Simulation summary

HCOOH* on dmbd-precovered Ru(101̄5) (1.2 dmbd/nm²), 1.69 nm² cell, dmbd: 2,3-dimethylbutadiene
functional: r2SCAN+rVV10//rev-vdW-DF2
remark: the same calculation in rev-vdW-DF2 missed its lab check on clean surfaces; an adsorbed state may be short-lived
energy of adsorption (negative = exothermic): -1.60 eV

Mo((CH3)3CN)2(N(CH3)2)2 adsorbed on Mo(110) precovered with 5.7 CH3 per nm², 1.75 nm² surface supercell
functional: rev-vdW-DF2
remark: this method missed its lab check on clean surfaces
energy of adsorption (negative = exothermic): -0.83 eV

NiCp(NO) adsorbed on Ni-terminated δ-Ni2Si(100) (axes b < a < c) precovered with 15.3 Si per nm², 1.05 nm² surface supercell
functional: RPBE//rev-vdW-DF2
remark: the same calculation in rev-vdW-DF2 missed its lab check on clean surfaces
energy of adsorption (negative = exothermic): -1.01 eV

Rh(EtCp)(cod) adsorbed on Rh(211) precovered with 7.9 NH per nm², 1.78 nm² cell, cod: 1,5-cyclooctadiene
functional: optB88-vdW//rev-vdW-DF2
remark: the same calculation in rev-vdW-DF2 missed its lab check on clean surfaces
energy of adsorption (negative = exothermic): -1.16 eV

Ir(Me-amd)(CO)2 adsorbed on Ir(111) precovered with 23.6 B per nm², 1.61 nm² cell, Me-amd: N,N'-dimethylacetamidinate
functional: RPBE//rev-vdW-DF2
remark: the same calculation in rev-vdW-DF2 missed its lab check on clean surfaces; the surface itself rearranges; the layer rearranges into a higher form than its reference, and a lower one may exist; the search may have missed a lower arrangement of the layer
energy of adsorption (negative = exothermic): -1.18 eV
weakening of adsorption relative to the clean surface (positive if weaker): 0.28 eV